{"formula": "alpha-As₂Se₃", "case": "As-site Ca (Ca_{As}), on the 4e site with 3 Se neighbours at a mean 2.42 Å", "xc": "r²SCAN+rVV10", "distance from the Ca atom to its nearest neighbour, Se (charge +3) [Å]": 2.92, "displacement of the Ca atom from the lattice site (charge +3) [Å]": 1.48, "distance from the Ca atom to its nearest neighbour, Se (charge +1) [Å]": 2.93, "displacement of the Ca atom from the lattice site (charge +1) [Å]": 1.24, "distance from the Ca atom to its nearest neighbour, Se (charge -1) [Å]": 2.86, "displacement of the Ca atom from the lattice site (charge -1) [Å]": 0.70}